Calculated properties

With LDA, we obtain for a two-dimensional structure of GaSbSeTe2 (remark: doubtful) an EA of 5.21 eV.